{"formula": "NbWSeSTe2", "sg": "P3m1, trigonal", "case": "periodic 1/1 multilayer", "xc": "PBE+D3(BJ)", "density [g/cm³]": 8.111, "mean distance to the nearest neighbour [Å]": 2.588, "lattice constant a [Å]": 3.428, "lattice constant c [Å]": 12.94, "mean distance from S to its 3 nearest neighbours [Å]": 2.456, "mean distance from Se to its 3 nearest neighbours [Å]": 2.550}
{"formula": "Y2TaNbO8 (yttrium tantalum niobium oxide)", "sg": "P2, monoclinic", "case": "periodic 1/1 multilayer", "xc": "PBEsol", "density [g/cm³]": 6.652, "mean distance to the nearest neighbour [Å]": 1.973, "lattice constant a [Å]": 5.098, "lattice constant b [Å]": 5.406, "lattice constant c [Å]": 5.283, "β of the conventional cell [°]": 96.48}
{"formula": "Zn2SeS", "sg": "P3m1, trigonal", "case": "periodic 2/2 multilayer", "xc": "PBEsol", "density [g/cm³]": 4.834, "mean distance to the nearest neighbour [Å]": 2.359, "lattice constant a [Å]": 3.882, "lattice constant c [Å]": 12.72, "mean distance from S to its 4 nearest neighbours [Å]": 2.346, "mean distance from Se to its 4 nearest neighbours [Å]": 2.416}
{"formula": "intermetallic HfTi", "sg": "P-3m1, trigonal", "case": "periodic 2/2 multilayer", "xc": "PBEsol", "density [g/cm³]": 9.799, "mean distance to the nearest neighbour [Å]": 2.887, "lattice constant a [Å]": 3.046, "lattice constant c [Å]": 9.549, "mean distance from Hf to its 12 nearest neighbours [Å]": 3.045, "mean distance from Ti to its 12 nearest neighbours [Å]": 2.966}
{"formula": "NiSe", "sg": "R3m", "xc": "r²SCAN", "density [g/cm³]": 7.243, "mean distance to the nearest neighbour [Å]": 2.372, "lattice constant a [Å]": 9.943, "lattice constant c [Å]": 3.318, "mean distance from Se to its 5 nearest neighbours [Å]": 2.408, "measured": "density 7.23 g/cm³ (mäkinenite), a = 10.01 Å (mäkinenite (γ))"}
{"formula": "intermetallic PdCo2Pt", "sg": "C2/m, monoclinic", "xc": "PBEsol", "density [g/cm³]": 13.50, "mean distance to the nearest neighbour [Å]": 2.604, "lattice constant a [Å]": 8.603, "lattice constant b [Å]": 2.651, "lattice constant c [Å]": 4.596, "β of the conventional cell [°]": 100.2}
{"formula": "NaAgO (sodium silver oxide)", "sg": "P4/nmm, tetragonal", "case": "periodic 1/1 multilayer", "xc": "PBEsol", "density [g/cm³]": 5.622, "mean distance to the nearest neighbour [Å]": 2.390, "lattice constant a [Å]": 3.905, "lattice constant c [Å]": 5.689, "mean distance from Na to its 4 nearest neighbours [Å]": 2.332, "mean distance from Ag to its 4 nearest neighbours [Å]": 2.505}
{"formula": "Mn2FePdNi4", "sg": "P-4m2", "case": "2 + 2 superlattice", "xc": "PBEsol", "density [g/cm³]": 9.049, "mean distance to the nearest neighbour [Å]": 2.512, "lattice constant a [Å]": 3.575, "lattice constant c [Å]": 14.56, "mean distance from Fe to its 12 nearest neighbours [Å]": 2.524, "mean distance from Pd to its 12 nearest neighbours [Å]": 2.563}
{"formula": "LaGaO3", "sg": "Pm-3m", "xc": "PBEsol", "density [g/cm³]": 7.374, "mean distance to the nearest neighbour [Å]": 2.093, "lattice constant a [Å]": 3.866, "mean distance from Ga to its 6 nearest neighbours [Å]": 1.933, "measured": "LaGaO3 (perovskite, Pnma): density 7.208 g/cm³ (from unit-cell volume)"}
{"formula": "LaYCF", "sg": "P3m1", "case": "3 + 3 superlattice", "xc": "PBEsol", "density [g/cm³]": 6.206, "mean distance to the nearest neighbour [Å]": 2.519, "lattice constant a [Å]": 3.620, "lattice constant c [Å]": 18.30, "mean distance from La to its 6 nearest neighbours [Å]": 2.675, "mean distance from Y to its 6 nearest neighbours [Å]": 2.512}
{"formula": "MnFeCo2Pt2Ni2", "sg": "P4/mmm, tetragonal", "case": "periodic 2/2 multilayer", "xc": "PBE", "density [g/cm³]": 12.14, "mean distance to the nearest neighbour [Å]": 2.523, "lattice constant a [Å]": 3.776, "lattice constant c [Å]": 14.12, "mean distance from Fe to its 12 nearest neighbours [Å]": 2.602, "mean distance from Mn to its 12 nearest neighbours [Å]": 2.628}
{"formula": "MoWB4 (molybdenum tungsten boride)", "sg": "P-6m2, hexagonal", "case": "periodic 2/2 multilayer", "xc": "PBEsol", "density [g/cm³]": 9.865, "mean distance to the nearest neighbour [Å]": 1.934, "lattice constant a [Å]": 3.005, "lattice constant c [Å]": 13.91, "mean distance from W to its 10 nearest neighbours [Å]": 2.336, "mean distance from Mo to its 10 nearest neighbours [Å]": 2.330}
{"formula": "In3GaTe2SeS", "sg": "P3m1, trigonal", "case": "periodic 1/1 multilayer", "xc": "r2SCAN+D3(BJ)", "density [g/cm³]": 5.301, "mean distance to the nearest neighbour [Å]": 2.656, "lattice constant a [Å]": 4.065, "lattice constant c [Å]": 17.08, "mean distance from Se to its 3 nearest neighbours [Å]": 2.564, "mean distance from S to its 3 nearest neighbours [Å]": 2.575}
{"formula": "TiSnO4 (titanium tin oxide)", "sg": "P-42_1m, tetragonal", "case": "periodic 2/2 multilayer", "xc": "PBEsol", "density [g/cm³]": 5.649, "mean distance to the nearest neighbour [Å]": 1.967, "lattice constant a [Å]": 4.677, "lattice constant c [Å]": 6.198, "mean distance from Ti to its 6 nearest neighbours [Å]": 1.967, "mean distance from Sn to its 6 nearest neighbours [Å]": 2.068}
{"formula": "TaN", "sg": "I41md", "xc": "PBE", "density [g/cm³]": 14.79, "mean distance to the nearest neighbour [Å]": 2.227, "lattice constant a [Å]": 2.917, "lattice constant c [Å]": 10.29, "mean distance from Ta to its 6 nearest neighbours [Å]": 2.240, "measured": "TaN (hexagonal, P-62m): density 14.36 g/cm³ (theoretical (X-ray) density)"}
{"formula": "HfZrO4", "sg": "Pmma", "case": "2 + 2 superlattice", "xc": "PBEsol", "density [g/cm³]": 6.602, "mean distance to the nearest neighbour [Å]": 2.057, "lattice constant a [Å]": 3.986, "lattice constant b [Å]": 3.986, "lattice constant c [Å]": 10.57, "mean distance from Zr to its 6 nearest neighbours [Å]": 2.092}
{"formula": "TiGe (titanium germanide)", "sg": "F-43m, cubic", "xc": "PBE", "density [g/cm³]": 4.005, "mean distance to the nearest neighbour [Å]": 2.532, "lattice constant a [Å]": 5.846, "mean distance from Ti to its 4 nearest neighbours [Å]": 2.532, "measured": "TiGe (orthorhombic, Pmm2): density 5.86 g/cm³"}
{"formula": "W2ReMoSe8 (tungsten rhenium molybdenum selenide)", "sg": "P-6m2, hexagonal", "case": "periodic 1/1 multilayer", "xc": "PBE+D3(BJ)", "density [g/cm³]": 9.040, "mean distance to the nearest neighbour [Å]": 2.529, "lattice constant a [Å]": 3.271, "lattice constant c [Å]": 25.40, "mean distance from Mo to its 6 nearest neighbours [Å]": 2.525, "mean distance from Re to its 6 nearest neighbours [Å]": 2.523}
{"formula": "SnMgSiGeN4", "sg": "Pm", "case": "2 + 2 superlattice", "xc": "r²SCAN", "density [g/cm³]": 4.902, "mean distance to the nearest neighbour [Å]": 1.856, "lattice constant a [Å]": 5.009, "lattice constant b [Å]": 5.508, "lattice constant c [Å]": 7.364, "β of the conventional cell [°]": 91.48}
{"formula": "BaSrZrTiO6", "sg": "Pmm2, orthorhombic", "case": "periodic 2/2 multilayer", "xc": "r²SCAN", "density [g/cm³]": 5.604, "mean distance to the nearest neighbour [Å]": 2.113, "lattice constant a [Å]": 4.079, "lattice constant b [Å]": 16.11, "lattice constant c [Å]": 4.151, "mean distance from Ba to its 12 nearest neighbours [Å]": 2.913}
{"formula": "LiMg", "sg": "P-6m2", "case": "1 + 1 superlattice", "xc": "PBEsol", "density [g/cm³]": 1.237, "lattice constant a [Å]": 3.102, "lattice constant c [Å]": 5.032, "mean distance from Mg to its 12 nearest neighbours [Å]": 3.095}
{"formula": "In2Ga2AsSb3", "sg": "Pmm2, orthorhombic", "xc": "PBE", "density [g/cm³]": 5.332, "mean distance to the nearest neighbour [Å]": 2.667, "lattice constant a [Å]": 4.454, "lattice constant b [Å]": 8.949, "lattice constant c [Å]": 6.323, "mean distance from Ga to its 4 nearest neighbours [Å]": 2.675}
{"formula": "H2Cd2O2BrCl", "sg": "P3m1, trigonal", "case": "periodic 1/1 multilayer", "xc": "PBEsol", "density [g/cm³]": 5.049, "mean distance to the nearest neighbour [Å]": 1.739, "lattice constant a [Å]": 3.697, "lattice constant c [Å]": 10.40, "mean distance from Cl to its 6 nearest neighbours [Å]": 2.693, "mean distance from Br to its 6 nearest neighbours [Å]": 2.787}
{"formula": "Sc2CdHgIn2C4", "sg": "P-4m2, tetragonal", "case": "periodic 2/2 multilayer", "xc": "PBE", "density [g/cm³]": 6.445, "mean distance to the nearest neighbour [Å]": 2.412, "lattice constant a [Å]": 3.941, "lattice constant c [Å]": 22.58, "mean distance from Cd to its 10 nearest neighbours [Å]": 2.664, "mean distance from Hg to its 10 nearest neighbours [Å]": 2.680}